Simulation summary

amorphous InGaZnO4, O atom (bonded to 2 Ga and 1 Zn at 1.85 to 1.98 Å), non-defective cell, melt-quench realization 1 / r2SCAN with semicore states (remark: such values missed their lab check; a learned potential made the glass) / ¹⁷O quadrupolar coupling constant C_Q 5.24 MHz